Simulation summary

According to HSE06, N substituting for O (3-fold site) in ZnMn2SnO6 [R3] (1 in 24) (remark: doubtful) has a theoretical maximum bandgap in the neighbourhood of the Fermi energy of 0.443 eV.